formula & space group & system & method & remark & result & observed \\
\hline
β-LiAl & Fd-3m & +2% uniaxial strain along [001] & DFT (PBE) & - & lowest q = 0 optical phonon frequency ν$_{opt}$ (minus sign if imaginary) 256.3 cm^-1 & - \\
InGa2P3 & I-4m2 & - & r2SCAN+D3(BJ) & - & lowest q = 0 optical phonon frequency ν$_{opt}$ (minus sign if imaginary) 76.50 cm^-1; relative permittivity ε$_r$ (electronic contribution, averaged over directions) 9.471; directionally averaged long-wavelength refractive index 3.078 & - \\
KO$_4$I & No. 88 & cell parameters taken from KO$_4$Br & HSE06@PBE & - & computed smallest valence-to-conduction band gap at the same k-point 4.105 eV & - \\
ScYAlN$_3$ & No. 156 & - & DFT (PBEsol) & doubtful: the gap is so narrow that the bands may be inverted & hole effective mass (harmonic mean over directions) 0.417 mₑ & - \\
YAlO$_3$ & No. 167 & - & DFT (PBEsol) & - & static dielectric constant κ 56.5 & YAlO3 (Pnma): static permittivity 16 (300 K, at 10 GHz) \\
Ga$_3$AlP$_3$As & No. 8 & (010) biaxial strain, ε = +1.5% & DFT (PBEsol) & - & lattice parameter a 13.09 Å; lattice parameter b 3.857 Å; unit-cell parameter c 6.838 Å; D$_{calc}$ 3.947 g cm⁻³; average nearest-neighbour interatomic distance 2.383 Å; minimum distance from Al to its nearest neighbors 2.383 Å & - \\
TiO2 & P42/mnm & on the lattice of SnO2 & MACE-MPA-0 (machine-learned potential) & without LO-TO splitting & highest-frequency Γ mode without LO–TO splitting 615 cm^-1 & unstrained TiO2 (rutile, P42/mnm): highest zone-centre phonon 24.78 THz, or 826.6 cm⁻¹ (B2g mode, Raman scattering) \\
CrB-type YSi & Cmcm & -2.4% biaxial strain in the (100) plane & DFT-LDA & - & density of states within about 0.2 eV of the Fermi energy 0.514 states/eV per atom; mean Fermi speed 4.401 10⁵ m/s & - \\
Li2AgCl3 & Immm & - & DFT (PBE) & - & hole effective mass (harmonic mean over directions) 1.353 mₑ & - \\
InGaO$_3$ & No. 8 & under uniaxial strain of -1% in the [010] direction & DFT (PBE) & - & hole effective mass (harmonic mean over directions) 4.088 mₑ; E$_{strain}$ 0.776 meV/atom; tension-positive uniaxial stress -1.813 GPa & - \\
Mo$_3$VTe$_8$ & No. 187 & +3% biaxial strain parallel to (0001), zero out-of-plane strain & DFT-LDA & - & largest local magnetic moment (spin contribution) 0.950 Bohr magnetons & - \\
CdBe3SSe3 & R3m & - & PET-OMAD-S+D3(BJ) (machine-learned potential) & - & modulus of rigidity (Hill average) 34.28 GPa; E$_{VRH}$ 89.48 GPa; C$_{11}$ 124.7 GPa; C$_{12}$ 49.35 GPa; C$_{13}$ 51.40 GPa; C$_{33}$ 135.8 GPa & - \\
ScSi$_2$TaO$_8$ & No. 119 & under uniaxial strain of +1% in the [001] direction & MACE-MPA-0+D3(BJ) (machine-learned potential) & - & E$_{strain}$ 1.245 meV/atom; tension-positive uniaxial stress 3.744 GPa & - \\
cubic BaTiO$_3$ & - & - & DFT-LDA & - & ΔH$_f$ -3.53 eV/atom & BaTiO3 (P4mm): formation enthalpy -1659.8 kJ/mol (298 K) \\
La$_2$NiZnS$_6$ & No. 148 & (0001) biaxial strain, ε = +1% & SevenNet-0 (machine-learned potential) & - & E$_{strain}$ 1.305 meV/atom; average in-plane stress (tensile positive) 1.056 GPa & - \\
VNbC$_2$ & No. 166 & - & r2SCAN meta-GGA & - & atomic volume 10.1 Å³ per atom & - \\